r2SCAN meta-GGA gives an O atom (bonded to 1 In, 1 Ga and 1 Zn at 1.91 to 2.05 Å) in low-density amorphous structure of InGaZnO4 at 4.75 grams per cubic centimetre (no defects, quench #7) (remark: such values missed their lab check; a learned potential made the glass) a ¹⁷O C_Q of 5.14 MHz and an EFG tensor asymmetry of 0.22.